Simulation summary

(100)-oriented freestanding β-Ga₂O₃ (C2/m) film 6 cation layers thick, 12.2 × 3.0 × 5.8 Å indexing cell, p(2×1), bare, 2 Zn_Ga with 1 V_O per 35 Å² cell, dopants in the sub-surface cation layer by one-shot HSE06 on r2SCAN+rVV10 orbitals and geometries (remark: the same calculation in r2SCAN+rVV10 missed its lab check) => segregation energy relative to the film centre, negative if favourable -0.043 eV per Zn
freestanding (-111)-oriented monoclinic Hf₀.₅Zr₀.₅O₂ (P21/c) thin film with a thickness of 6 cation layers, alternating Hf and Zr layers, bare, 1 Zn and 1 V_O per 44 Å² cell with Zn substituted for Hf, dopants in the outermost cation layer by LDA on r2SCAN+rVV10 geometries (remark: the same calculation in r2SCAN+rVV10 missed its lab check) => segregation energy relative to the film centre, negative if favourable -1.929 eV per Zn